1. InAl₂PAs₂ (I4̄m2): PET-MAD-S 1.6 (machine-learned potential) elastic constant C44 48.04 GPa, ν_VRH 0.267, estimated Vickers hardness (empirical correlation) 5.576 GPa, polycrystalline longitudinal elastic wave velocity v_l 5.340 km/s, S-wave velocity of the polycrystalline material 3.012 km/s, Debye temperature Θ_D from the average sound velocity 346.9 K
2. Mg₂V₂O₇ (C2/m), ε_biax = -1% in the (100) plane: DFT (r2SCAN) (remark: without LO-TO splitting) highest optical phonon frequency at Γ 942 cm^-1
3. Ni₄AgIn (Cmmm): hybrid DFT (HSE06) minimum optical phonon frequency ω_min at the Γ point (imaginary modes negative) 73.99 cm^-1
4. LiNaZnS₂ (C2/c): DFT (r2SCAN) heat of formation -1.2 eV per atom